Computed values

Formula & Symmetry & System & Theory & Result \\
\hline
NaYS$_{2}$ & R-3m & - & DFT-r2SCAN & root-mean-square displacement of Na along one axis at 0 K 0.072 angstrom; root-mean-square displacement of Y along one axis at 0 K 0.040 angstrom; root-mean-square displacement of S along one axis at 0 K 0.052 angstrom \\
FeHfF$_{6}$ & Immm & - & PBEsol+U & high-frequency dielectric constant 2.19; lattice contribution to the static dielectric constant 3.90; refraction index 1.48; optical anisotropy Δn 0.008; below-bandgap Fresnel reflectance 0.038; electronic polarizability volume 9.12 Å³ per formula unit \\
Sr$_{6}$CaSn(BO$_{3}$)$_{6}$ & R-3 & T = 300 K & DFT-r2SCAN & lattice thermal conductivity κ$_{L}$ 1.7 W/m·K; isotopically pure lattice thermal conductivity 1.7 W/m·K; lattice thermal conductivity κ$_{L}$ for 100 nm grains 1.4 W/m·K; phonon thermal diffusivity D$_{ph}$ 0.75 mm²/s; isochoric volumetric heat capacity 2.25 MJ/(m³ K); anharmonic phonon line width in % of frequency (heat-capacity-weighted average) 3.1 \\
Ba$_{3}$As$_{2}$O$_{6}$ & P-1 & - & DFT-r2SCAN & wavenumber of the highest-lying longitudinal polar phonon 752 cm⁻¹ \\